Calculated properties

HSE06 run on alpha-quartz SiO2 (P3221), interstitial K, net spin 0 μB at charge +1 and 1 μB at charge 0 (remark: one charge is never the lowest (negative U); one vibration describes it poorly; such values missed their lab check) finished: Huang Rhys factor (charge +1, from the geometry of charge 0) = 140, effective phonon energy (charge +1, along the +1/0 configuration coordinate) = 22 meV, effective phonon energy (charge 0, along the +1/0 configuration coordinate) = 24 meV, emission width at 0 K (hole capture at charge 0) = 0.68 eV